Calculated properties

| Crystal | Functional | Remark | Energy of substitutional Co relative to the lowest-energy Co configuration there [eV] | ΔE(Co_Cu–V_Cu) vs. the lowest-energy Co configuration there [eV] | E(Co interstitial or interstitialcy) − E(most stable Co state there) [eV] |
|---|---|---|---|---|---|
| Co diffusion along the Σ19 (331)[1-10] symmetric tilt grain boundary in fcc Cu | r²SCAN | this method missed its lab check | 0.00 | 0.84 | 0.80 |